Simulation summary

Ti4C2AsSe (P-6m2, #187), neutral Ti vacancy defect (VTi) (site 2 of 2), supercell size: 32 atoms | r²SCAN | density of states within about 0.4 eV of the Fermi level: 0.475 states/eV per atom
Ti6Ga2N (P4/mmm, #123), neutral B interstitial defect (B_i), supercell size: 36 atoms | r²SCAN | density of states within about 0.4 eV of the Fermi level: 0.900 states/eV per atom
Sc5SiS4 (I4/m) | HSE12s | density of states within about 0.4 eV of the Fermi level: 0.341 states/eV per atom
Mg2Pd3Sn (C2/m) | rev-vdW-DF2 | density of states within about 0.4 eV of the Fermi level: 0.369 states/eV per atom
Hf3RhCu2Al3 (P31m) | r²SCAN | density of states within about 0.4 eV of the Fermi level: 0.569 states/eV per atom
Co3Ir3Cu2Al6 (Pm, #6) | r²SCAN | density of states within about 0.4 eV of the Fermi level: 0.528 states/eV per atom | spin polarisation near the Fermi level: -24.74 % | largest spin moment on one atom: 2.126 μB
ScPdGa (P-6m2, #187), neutral Pd vacancy defect (VPd), supercell size: 36 atoms | HSE | density of states within about 0.4 eV of the Fermi level: 0.424 states/eV per atom
Ba8Te2SeSI4 (Immm, #71) | r²SCAN | density of states within about 0.4 eV of the Fermi level: 0.390 states/eV per atom | energy of mixing from Ba4TeSI2 and Ba4TeSeI2 in the Cmmm structure: 0.487 meV/atom
Sc2AsTe (P6_3/mmc, #194) | r²SCAN | density of states within about 0.4 eV of the Fermi level: 0.465 states/eV per atom
Zr2BTe (P6_3/mmc, #194), neutral Te vacancy defect (VTe), supercell size: 32 atoms | r2SCAN+SOC | density of states within about 0.4 eV of the Fermi level: 0.485 states/eV per atom
Ag7Au2Cu6 (R3, #146) | BLYP | density of states within about 0.4 eV of the Fermi level: 0.284 states/eV per atom
TaIr (I4_1/amd, #141), Ti-for-Ta substitution (TiTa), 1 out of 18 | HSE | density of states within about 0.4 eV of the Fermi level: 0.367 states/eV per atom
Ca2Zn3GaGe4 (C222, #21), Hg-for-Zn substitution (HgZn) (4-fold site), 1 out of 9 | r2SCAN+SOC | density of states within about 0.4 eV of the Fermi level: 0.201 states/eV per atom
D019 Ti3In (P63/mmc), Na substituting for Ti, 5.56% Na | SOGGA | density of states within about 0.4 eV of the Fermi level: 1.305 states/eV per atom
Cr2GaC (R-3m, #166), neutral Ga vacancy defect (VGa), supercell size: 28 atoms | GGA-PBEsol | density of states within about 0.4 eV of the Fermi level: 0.938 states/eV per atom | spin polarisation near the Fermi level: 14.41 % | net spin moment of the cell: 10.12 μB | largest spin moment on one atom: 0.724 μB
half-Heusler CaAuBi | optB88-vdW | density of states within about 0.4 eV of the Fermi level: 0.148 states/eV per atom